At the r²SCAN level, the (103) surface plane of Li₃MgNiO₂F₃ (space group P2/m) shows a surface energy σ of 0.65 J/m2.
At the r²SCAN+rVV10 level, the (211) surface plane of HgP₂ (space group I4₁22) shows a surface energy σ of 0.57 J/m2.
At the r²SCAN level, the (010) surface plane of Y₄Si₃H₄Br₄F₁₀ (space group P-1) shows a surface energy σ of 0.34 J/m2.
At the r²SCAN level, the (112) surface plane of ZnGaAlSiN₄ (space group I-4) (remark: may be polar) shows a surface energy σ of 3.05 J/m2.
At the r²SCAN+rVV10 level, the (0001) surface plane of AgBi₄Te₂ (space group P-3m1) shows a surface energy σ of 0.22 J/m2.
According to r²SCAN+rVV10, the (103) surface plane of lead hexafluorosilicate (PbSiF₆) (space group P4₂/mcm) has a surface energy σ of 0.49 J/m2.
At the r²SCAN+U level, the (100) surface plane of MgNiO₂ (space group P4₂/mmc) shows a surface energy σ of 1.13 J/m2.
At the r²SCAN level, the (210) surface of K3Ga3Sn12Ge8 (space group Pm-3n) shows a surface energy σ of 0.71 J/m2.